Computed values

According to MS2, LiIrSi2O6 (space group R3) (remark: doubtful: it includes the strain energy of another functional's geometry) has an E_form of -1.97 eV per atom. According to LDA, CSe2 (space group Cmce, #64) (remark: doubtful: it includes the strain energy of another functional's geometry) has an E_form of 0.88 eV per atom. At the OFR2 level, CaSe2O5 (space group C2/c, #15) (remark: doubtful: it includes the strain energy of another functional's geometry) shows an E_form of -1.47 eV per atom. At the PET-OMat-S (machine-learned potential) level, Ta2MoIr8Ni (space group P3m1, #156) shows an E_form of -0.09 eV per atom. At the LDA level, AgAu2InSb2 (space group P-4m2) (remark: doubtful: it includes the strain energy of another functional's geometry) shows an E_form of -0.06 eV per atom. According to HSE06, BaSrSnO4 (space group Cmc21) has an E_form of -2.45 eV per atom. According to PBEsol, Au2CdSiSe4 (space group I-42m, #121) has an E_form of -0.19 eV per atom. According to SCAN, Pb5Si10C (space group P3m1, #156) (remark: doubtful: it includes the strain energy of another functional's geometry) has an E_form of 0.45 eV per atom. According to SevenNet-0 (machine-learned potential), Pb3ZrTi2O9 (space group P4/mmm, #123) has an E_form of -2.34 eV per atom. According to HSE06, Au8Zn2Al (space group C2/m, #12) has an E_form of -0.20 eV per atom. According to r2SCAN, ordered Ta0.5Nb0.5W0.5Mo0.5 (space group Imm2, #44) has an E_form of -0.12 eV per atom. At the HSE06 level, Sc2CS (space group R-3m, #166) (remark: doubtful: it includes the strain energy of another functional's geometry) shows an E_form of -1.52 eV per atom. At the r2SCAN level, CdHfF6 (space group R-3, #148) (remark: doubtful: it includes the strain energy of another functional's geometry) shows an E_form of -3.44 eV per atom. According to PET-OMat-S (machine-learned potential), Sc4Te3S4 (space group C2/m, #12) has an E_form of -1.49 eV per atom. According to SevenNet-0 (machine-learned potential), Ge5Si4C3 (space group Pm) has an E_form of 0.38 eV per atom. According to SevenNet-l3i5 (machine-learned potential), Na3Mg4Y (space group P4/mmm) has an E_form of 0.06 eV per atom.